Compound	Space group	Method	Largest atomic moment [μB]	Magnetisation [T]	Size of the spin polarisation at Fermi level [%]	Lead of parallel spins over the best other order [meV per magnetic atom]
V3PS3	P63/m	r2SCAN	1.07	0.00	0.0	-74